{"compound": "Hf2TaIn", "space_group": "P4/mmm", "method": "DFT (r2SCAN)", "real part of the dielectric constant at a wavelength of 633 nm": 6.4, "imaginary part of the dielectric function at 633 nm": 17}
{"compound": "Sr-Ir-Zn-Ga compound Sr2Ir3ZnGa4", "space_group": "P-4m2, #115", "method": "DFT (r2SCAN)", "L*": 80, "CIELAB a* (+ red, − green)": 2, "CIE b*": 0.00, "chroma C*": 2}
{"compound": "alpha-PbO2-type magnesium hydride", "method": "DFT (r2SCAN)", "electron effective mass along c [m_e]": 0.36, "electron effective mass along a [m_e]": 0.56, "m_e* along b [m_e]": 0.93}
{"compound": "Ca-Pd-Zn-Al compound CaPd4ZnAl2", "space_group": "R-3m, #166", "method": "DFT (r2SCAN)", "ρλ figure of merit along the worst transport axis [×10⁻¹⁶ Ω m²]": 18.7}
{"compound": "V-Pt-Au compound V2Pt9Au", "space_group": "P4/mmm, #123", "method": "DFT (r2SCAN)", "electronic density of states N(E_F) with SO coupling [per eV per atom]": 0.87}
{"compound": "neptunium(IV) selenite", "space_group": "P21/c, #14", "method": "DFT (r2SCAN)", "calculated bandgap [eV]": 1.39}
{"compound": "CeZrTaN3", "space_group": "P21/m", "method": "DFT (r2SCAN)", "calculated SOC-corrected band gap [eV]": 0.00}
{"compound": "K4CrBr6", "space_group": "C2/c", "method": "r2SCAN+U+rVV10", "Cr-site V_zz [×10²¹ V/m²]": -8.01, "Cr-site field-gradient asymmetry parameter": 0.09, "Cr NQCC (absolute value) [MHz]": 29.0, "highest-frequency Cr NQR line [MHz]": 14.5}